Computed values

| crystal | space group | functional | result |
|---|---|---|---|
| SrCaS2O8 | R-3 | GGA-PBEsol | average volume per atom 12.8 A^3/atom |
| tetragonal BaSrCa2S8 | P422 | SCAN | orientationally averaged effective hole mass (harmonic average) 0.506 m_e |